Computed values

crystal; method; remark; result
amorphous Ho0.7Si0.3O1.41N0.16 on Ge; r²SCAN; "a learned potential made the glass; this method failed its lab check"; "ρ (insulator) 6.866 g/cm³; ion-clamped dielectric constant of the insulator 3.485"
ScNbO₄(010) covered by Ti₃SiC₂(0001); r²SCAN+rVV10; this method failed a lab check: work of separation; work of separation W_sep 2.65 J/m2